First-principles data

Within RPBE, Bi migration along the Σ5 (210)[001] symmetric tilt grain boundary in fcc Cu (remark: the same calculation in r2SCAN missed its lab check) is found to have a migration energy of the Bi–vacancy pair on Cu sites along [001] of 1.44 eV and a migration energy of the Bi–vacancy pair on Cu sites along [1-20] of 1.64 eV.